Computed values

sillenite-type Bi12GeO20
functional: r2SCAN+rVV10
enthalpy of formation: -1.43 eV per atom

BaGd2PtO5 (P4/mbm)
functional: DFT-r2SCAN
enthalpy of formation: -2.91 eV per atom

O48 P1 Sr8 Ta15 (P1, triclinic)
functional: r2SCANh
enthalpy of formation: -3.24 eV per atom

Sr3CuZn3 (C2/m)
functional: DFT-r2SCAN
enthalpy of formation: -0.17 eV per atom

Al1 O3 Sb1 (R-3, rhombohedral)
functional: optB86b-vdW
enthalpy of formation: -2.31 eV per atom

Bi1 La2 Te1 (R-3m, rhombohedral)
functional: DFT-r2SCAN
enthalpy of formation: -1.59 eV per atom

As1 Bi1 Mn1 O5 (P-1, triclinic)
functional: DFT-r2SCAN
enthalpy of formation: -1.59 eV per atom

Ba9 Ca17 O27 Sc1 (P3m1, trigonal)
functional: r2SCAN0
enthalpy of formation: -2.98 eV per atom